Formula  Symmetry  Case  Functional  Remark  Result
orthorhombic CuBa₂F₆  #64  V_Cu×, vs. pure elements, 36 atoms/cell  r2SCAN  doubtful  ΔE_f 3.8 eV
triclinic Ga₃BAs₄  #1  As_Ga× (site 2 of 3), vs. pure elements, 32 atoms/cell  HSE06  doubtful: it includes the strain energy of another functional's geometry  ΔE_f 2.7 eV
monoclinic MgBrAt  #12  sheet, layer number N = 1  LDA  -  ΔE_f -1.4 eV per atom
Ta2Pt  I4/mcm  -  EAM (force field)  -  volume 18 Å3/atom
cubic RhHf₂  #227  Ti_Hf (6-fold site), 1 in every 16 substituted  r2SCAN  -  cell parameter a 12.25 Å; doped-site bond distance d_avg, averaged over the 6 nearest neighbours 2.689 Å; lattice volume change on a per-atom basis -1.434 %
RuCu3Ni5  Imm2  -  MACE-MPA-0 (machine-learned potential)  -  ΔE_f 0.1 eV per atom
MgPb3S2Se2  R3m  (11-20) surface, 10.3 Å film  PBEsol  -  average nearest-neighbor distance ⟨d_NN⟩ 2.698 Å; extent of the slab's atomic coordinates along the surface normal 8.758 Å; minimum atomic pair distance r_min 2.481 Å
Al4Zr2C5  C2/m  Mo substituting for Zr, 1 in 6  r2SCAN  -  substitutional energy 2.4 eV
rhombohedral ScMgS₂(11-20)  #166  5.4 Å thick  PBEsol  -  work function 3.2 eV
tetragonal PdIrGe  #129  -  MACE-MPA-0 (machine-learned potential)  -  volume 16 Å3/atom
tetragonal Ga₂Co₃Fe(101)  #123  8.1 Å thick  r2SCAN  doubtful: the reference from which the result counts may be unsound  specific surface energy 2.5 J/m^2
tetragonal Fe₂MoV  #123  -  r2SCAN-L  -  electronic density of states near the Fermi level (within about 0.2 eV) 0.540 states/eV per atom; average electron speed at the Fermi level 3.600 10⁵ m/s